First-principles data

HSE06 on r2SCAN+rVV10 geometries gives the P21/c monoclinic phase of HfO₂ with Sc dopants at 6.25% of cation sites and charge-neutralizing O vacancies at 1.56% of sites (coherent with the (111) plane of the polar phase at +1% biaxial strain, in its own most stable orientation, one SQS supercell (Hf₃₀Sc₂O₆₃)) (remark: not checked against measurements) a calculated VBM–CBM gap (counting any defect levels) of 5.18 eV.

LDA predicts that lanthanum-doped tetragonal HfO₂ (space group P42/nmc) with La on 12.5% of its cation sites and compensating vacancies on 3.12% of its O sites (cell and ions relaxed to zero stress, single Hf₂₈La₄O₆₂ SQS cell) (remark: not checked against measurements; the tetragonal cell is distorted, and is tetragonal only on average; nearer to cubic than to tetragonal) has a calculated VBM–CBM gap (counting any defect levels) of 3.91 eV.

r2SCAN+rVV10 gives an adsorbed nickel cluster of 3 atoms on clean α-Al₂O₃(0001) (lowest in energy among the flat-lying isomers) (remark: the flat form isn't level) a minimum intra-cluster Ni-Ni bond length of 2.24 angstrom, a d_min to surface O of 1.94 angstrom, a total Bader charge of the cluster of 0.09 e, a cluster-projected net spin moment, Hirshfeld scheme of 2.4 Bohr magnetons and an adhesion energy relative to the free cluster frozen in its supported geometry (positive = bound) of 4.21 eV.

r2SCAN+rVV10 gives a Pca2_1 ZrO₂ (111) slab in vacuum (8 cation layers) (P ∥ c, 4 H₂O(ads) per face and 1 H⁺ transferred (+ face → − face) per 46 Å² cell) (remark: not checked against measurements) a cation interlayer relaxation Δd_1,2 vs. bulk (counted from the P+ surface) of -0.6 %, a cation interlayer relaxation Δd_2,3 vs. bulk (counted from the P+ surface) of -0.3 %, a cation interlayer relaxation Δd_3,4 vs. bulk (counted from the P+ surface) of -0.1 %, a cation interlayer relaxation Δd_4,5 vs. bulk (counted from the P+ surface) of 0.0 %, a cation interlayer relaxation Δd_5,6 vs. bulk (counted from the P+ surface) of 0.0 % and a cation interlayer relaxation Δd_6,7 vs. bulk (counted from the P+ surface) of -0.1 %.

r2SCAN+rVV10 predicts that Zr(NMe2)4 adsorbed on 4H-SiC(0001), with one OH on each top Si atom (coverage 1.02 per nm², reacted: ZrC8H26N4 (with H2 from the surface, on O)) (remark: not checked against measurements; an idealized termination; other products may be lower) has a reactive adsorption energy E_ads vs. gas-phase adsorbate (more negative = stronger binding) of -2.74 eV.

RPBE-D3//r2SCAN+rVV10 gives aniline adsorbed on bare Si(100), with buckled dimers (p(2×2)) (coverage 0.85 × 10¹⁴ cm⁻², molecular state) (remark: the same calculation in r2SCAN+rVV10 missed its lab check) a ΔE_ads (negative means binding) of -1.44 eV.

RPBE + transition-state theory with a kT/h prefactor predicts that near-interface regular Zn–O bond, a-Al₂O₃ on a-InGaZn₄O₇ (0.2 Å into the amorphous Al2O3 from interface 1, total charge 0, reaction: Zn-O + H2 → Zn-H + H-O) (remark: one path at one site in one model; not checked against measurements) has a log10 of the ZPE-corrected forward rate constant in s⁻¹ at 125 °C of -6.5, a log10 of the ZPE-corrected forward rate constant in s⁻¹ at 400 °C of 1.7, a decadic logarithm of the ZPVE-corrected rate constant of the reverse reaction in s⁻¹ at 125 °C of 9.9 and a decadic logarithm of the ZPVE-corrected rate constant of the reverse reaction in s⁻¹ at 400 °C of 11.4.

B2GP-PLYP-D3(BJ)//ωB97X-D3(BJ) predicts that the gas-phase dissociative electron attachment e⁻ + Hf(OtBu)3 → Hf(OtBu)2 + OtBu⁻ (remark: not checked against measurements) has a reaction threshold energy from thermochemistry at 0 K of 3.22 eV.

RPBE gives the Σ5 (001) twist grain boundary in fcc Au (remark: not checked against measurements) a work of separation of 1.07 J/m2.

r2SCAN+rVV10 gives an O vacancy near the interface of amorphous HfO2 on amorphous SiO2 (2.0 Å into the amorphous HfO2 from interface 1, total charge 0, reaction: among the atoms of the O vacancy + H2, a step that breaks Hf-H, Hf-O, Hf-H, Hf-O, Hf-O and Hf-H and forms Hf-O, Hf-H, Hf-O, Hf-O, Hf-O, Hf-O, Hf-H, Hf-H and O-Si) (remark: one path at one site in one model; a more direct path may be much lower; may include a change elsewhere in the stack; the start was held apart, and is no minimum; a doubtful saddle; no saddle lies above both ends; the start differs between HSE06 and r2SCAN; not checked against measurements) an activation energy of the forward reaction of 0.00 eV.

r2SCAN+rVV10 on rev-vdW-DF2 geometries predicts that an ordered monolayer of the alcohol C12H26O (R-OH → RO* + ½ H2, R = dodecyl) on clean W(110) single-crystal surface (coverage 3.54 molecules nm⁻², 1 per surface cell) (remark: not checked against measurements) has a monolayer formation energy per molecule from the uncoated substrate and the vapor (negative values favorable) of -2.64 eV and a φ (uncoated substrate) of 5.02 eV.

CCSD(T)//ωB97X-D3(BJ) gives the gas-phase dissociative ionization e⁻ + TeMe(SH) → TeMe⁺ + SH + 2 e⁻ (remark: not checked against measurements) a reaction threshold energy from thermochemistry at 0 K of 10.50 eV.